Computed values

wurtzite gallium nitride, Pt<sub>Ga</sub> center, charge -1, spin 1, about C3v symmetry, nucleus: Ga with 4 N at 1.90 to 1.96 Å, 3.42 Å from the atom with the most spin, mean of 3 alike by PBEsol on HSE06 geometries -> ⁶⁹Ga nuclear quadrupole coupling eQV_zz/h -11.9 MHz, ∫(ρ↑ − ρ↓) dV over the atom's Voronoi cell 0.003 electrons
monoclinic gallium oxide, (Hf<sub>Ga</sub>–Li<sub>Ga</sub>) defect complex, charge +1, spin 1, on the Ga site with 4 O at a mean 1.84 Å and the Ga site with 6 O at a mean 2.00 Å, about C1 symmetry, nucleus: Ga with 6 O at 1.92 to 2.09 Å, 2.02 Å from the atom with the most spin by HSE -> ⁶⁹Ga nuclear quadrupole coupling eQV_zz/h 13.0 MHz, quadrupolar asymmetry parameter η<sub>Q</sub> 0.43, ∫(ρ↑ − ρ↓) dV over the atom's Voronoi cell -0.007 electrons, spin-up minus spin-down s occupation in the atom's PAW sphere -0.004 electrons, net p-electron spin within the atom's projector augmented-wave sphere -0.007 electrons